Calculated properties

According to DFT-r2SCAN, AuNi2Zn in I-4m2 has a resistivity times mean free path, ρλ (in the basal plane) of 10.68 10⁻¹⁶ Ω m² and a resistivity times mean free path, ρλ (along c) of 7.735 10⁻¹⁶ Ω m².
According to DFT-r2SCAN, BaSr2Mg in P4mm (at the lattice parameters of BaSr2Zn) has a resistivity times mean free path, ρλ (in the basal plane) of 25.13 10⁻¹⁶ Ω m² and a resistivity times mean free path, ρλ (along c) of 24.37 10⁻¹⁶ Ω m².
At the DFT-PBEsol level, LiPtH in P4/mmm shows a resistivity times mean free path, ρλ (in the basal plane) of 12.29 10⁻¹⁶ Ω m², a resistivity times mean free path, ρλ (along c) of 15.17 10⁻¹⁶ Ω m², a Poisson's ratio (Hill average) of 0.292, a longitudinal speed of sound in a polycrystal of 4.033 km/s, a transverse speed of sound in a polycrystal of 2.185 km/s and an elastic Debye temperature of 336.5 K.
At the DFT-r2SCAN level, TiMoWAl in P4mm shows a resistivity times mean free path, ρλ (in the basal plane) of 14.85 10⁻¹⁶ Ω m² and a resistivity times mean free path, ρλ (along c) of 38.95 10⁻¹⁶ Ω m².